Computed values

With r²SCAN+rVV10, we obtain for a freestanding (001)-oriented monoclinic HfO₂ (P21/c) thin film with a thickness of 6 cation layers (1 O_ads (peroxide)/26 Å² on each face) (remark: not checked against measurements) a mean bond length of peroxide O bound to 2 cations (at the surface) of 2.19 Å and a mean Bader charge of peroxide O bound to 2 cations (at the surface) of -0.70 e.
Calculations on a vacuum-separated ZrO₂ (101) slab containing 5 cation planes and constructed from the tetragonal structure (space group P42/nmc) (indexed with a = 3.6 Å, b = 3.6 Å, c = 5.2 Å, O adatoms in a peroxo configuration, 1 per 45 Å² cell on each face) with r²SCAN+rVV10 (remark: not checked against measurements) yield a mean bond length of peroxide O bound to 2 cations (at the surface) of 2.26 Å and a mean Bader charge of peroxide O bound to 2 cations (at the surface) of -0.75 e.